Computed values

ZnHg3S4 (space group No. 215); Stillinger-Weber (force field); energy of mixing from HgS and ZnS in the F-43m structure: 12.43 meV/atom